DFT results

[PBEsol] Ca2PdAl3 [P63/mmc], (10-10) surface, 4.8 Å film: specific surface energy = 0.97 J/m2
[optB88-vdW] TaNb2Se6H3 [No. 8] (remark: doubtful): electron band mass = 0.71 m_e
[PBEsol] Au8CdCu5Zn2 [Cm], close pair: DOS within ~0.4 eV of E_F = 0.294 states/eV per atom, defect pairing energy (negative when pairing is favourable) = -0.220 eV
[r²SCAN] (11-20) Si4CGe3 surface [No. 156], d_slab = 5.5 Å: workfunction = 4.96 eV
[MVS] M-type LuTaO4 [No. 15], substitutional cadmium on the lutetium site (CdLu), 1 in every 4 substituted: total magnetic moment per cell = 0.951 μ_B, maximum site-projected spin moment = 0.099 μ_B
[r²SCAN] (101) LiLuS2 surface [No. 141], d_slab = 9.5 Å: specific surface energy = 0.57 J/m2
[HSE06] TaNi2P2, (11-20) film, about 15 Å thick (on the ordered crystal's own axes): computed energy gap = 0.00 eV
[PBEsol] (110) cubic UNi2Sn surface, d_slab = 6.8 Å: DOS within ~0.2 eV of E_F = 1.830 states/eV per atom, spin polarization ratio near the Fermi energy = 48.69 %, maximum site-projected spin moment = 1.891 μ_B